At the RPBE//r2SCAN+rVV10 level, the etch step (*O)3Si(OH) + HI(g) → (*O)3SiI + H2O(g) (HI replacing OH) on amorphous SiO2 with 4.1 OH per nm² (at a site where one Si atom starts bonded to O at 1.59, O at 1.61, O at 1.64, O at 1.65 Å, 1.45 nm² cell) (remark: not checked against measurements; one patch of a glass that a learned potential made; one site of one small amorphous model; the surface is metastable, as it has a lower form) shows an adsorption energy before reaction (negative if bound) of -0.05 eV, a reaction energy (from the separated reactants to the separated products) of 0.75 eV, a reaction energy (from the separated reactants to the adsorbed products, before desorption) of 0.52 eV and a desorption energy of the gaseous product of 0.23 eV. At the r2SCAN+rVV10 level, the reaction NH3(g) → NH2* + H* (dissociative adsorption) at the two atoms of the upper terrace's last dimer (bare Si and bare Si) on otherwise H-terminated Si(001)-(2×1) with rebonded SB steps (periodic surface cell, 4.73 nm²) (remark: not checked against measurements) shows an adsorption energy before reaction (negative if bound) of -1.24 eV and a reaction energy (from the separated reactants to the product) of -2.33 eV. At the RPBE//r2SCAN+rVV10 level, the reaction Si2H6(g) + H* → SiH3* + SiH4(g) (exchange with a surface group; the molecule's Si atom gives one of its own H atoms to the leaving group, and takes the surface's) at a surface Si atom on strained Si0.5Ge0.5(001)-(2×1):H, lattice-matched in plane to Si (strain −2.0%) (periodic surface cell, 2.36 nm²) (remark: not checked against measurements; one random arrangement of the alloy) shows an adsorption energy before reaction (negative if bound) of 0.39 eV, a reaction energy (from the separated reactants to the separated products) of -0.11 eV, a reaction energy (from the separated reactants to the adsorbed products, before desorption) of 0.07 eV and a desorption energy of the gaseous product of -0.18 eV.